Formula & Space group & System & Theory & Remark & Result \\
\hline
monoclinic ordered IrOBr0.5Cl1.5 & #5 & - & r2SCAN+rVV10 & - & N(E) within ~0.2 eV of EF 0.551 states/eV per atom \\
cubic HfFe4Al & #216 & ferromagnetic alignment & LDA & - & N(E) within ~0.2 eV of EF 0.786 states/eV per atom; spin polarisation of the electronic states near the Fermi level 1.43 %; maximum local spin moment 1.486 μB \\
MgZrZn & P4/nmm & +4.5% shear strain between [100] and [001] & BLYP & - & N(E) within ~0.2 eV of EF 0.617 states/eV per atom; elastic strain energy 5.498 meV per atom; shear stress 1.910 GPa \\
Ni5AgSe & P4/mmm & - & r2SCAN & - & N(E) within ~0.2 eV of EF 0.994 states/eV per atom \\
cubic Cu3BiTe4 & #215 & - & r2SCAN-L & - & N(E) within ~0.2 eV of EF 0.651 states/eV per atom \\
monoclinic ZrSnSSe3 & #8 & - & r2SCAN+D3(BJ)-ATM & - & N(E) within ~0.2 eV of EF 0.141 states/eV per atom \\
tetragonal Cu5SnSi & #123 & -1% uniaxial strain parallel to [110] & LDA & - & N(E) within ~0.2 eV of EF 0.289 states/eV per atom \\
rocksalt CdO & - & (001)-plane biaxial strain: +1.6% & LDA & - & N(E) within ~0.2 eV of EF 0.204 states/eV per atom; mean carrier speed at the Fermi energy 2.288 10⁵ m/s; elastic strain energy 4.968 meV per atom; average in-plane stress (σxx + σyy)/2 (tensile > 0) 3.780 GPa \\
monoclinic IrSnS4 & #10 & - & HSE06+D3(BJ) & - & N(E) within ~0.2 eV of EF 0.249 states/eV per atom \\
TiTa2Ge6 & C222 & +2.4% uniaxial strain along [001] & r2SCAN & - & N(E) within ~0.2 eV of EF 0.262 states/eV per atom; σ (uniaxial, tension positive) 8.067 GPa \\
Bi2FeAlO6 & P4/mmm & - & SCAN & - & N(E) within ~0.2 eV of EF 0.340 states/eV per atom; spin polarisation of the electronic states near the Fermi level -99.78 %; maximum local spin moment 0.869 μB \\
AuGa4Sb & R-3m & - & optB88-vdW & - & N(E) within ~0.2 eV of EF 0.406 states/eV per atom \\
cubic TiAg2Al & #225 & using the TiCu2Al cell parameters & MS2 & - & N(E) within ~0.2 eV of EF 0.452 states/eV per atom; mean carrier speed at the Fermi energy 4.742 10⁵ m/s \\
Fe3Ni & Immm & - & revTPSS & - & N(E) within ~0.2 eV of EF 0.922 states/eV per atom; mean carrier speed at the Fermi energy 2.835 10⁵ m/s; spin polarisation of the electronic states near the Fermi level -61.12 %; maximum local spin moment 2.624 μB \\
orthorhombic Mn4Co2PdNi & #38 & - & r2SCAN & - & N(E) within ~0.2 eV of EF 0.445 states/eV per atom; spin polarisation of the electronic states near the Fermi level 43.00 %; maximum local spin moment 3.627 μB \\
tetragonal YbPd2Pt & #123 & under biaxial strain of +1.6% in the (001) plane, other dimensions fixed & r2SCAN+D3(BJ)-ATM & doubtful: the average over energy may be far from the value at the Fermi level itself, and can even change the other way & N(E) within ~0.2 eV of EF 4.643 states/eV per atom \\